First-principles data

Compound & Symmetry & Functional & Thermal pressure slope ∂P$_{th}$/∂T along a at 300 K [MPa/K] & b-axis thermal pressure coefficient at 300 K [MPa/K] & c-axis thermal pressure coefficient at 300 K [MPa/K] \\
\hline
Ti2Bi & I4/mmm & r²SCAN & 1.3 & 1.3 & 3.0 \\
FeB-type ZrGe & - & r²SCAN & 3.7 & 3.8 & 3.4 \\